Computed values

Ge₄SiC (P3m1) by DFT-HSE06 -> calculated E_g 0.00 eV
Mg2AsN3 (Cmc21) by vdW-DF-C09 -> calculated E_g 2.73 eV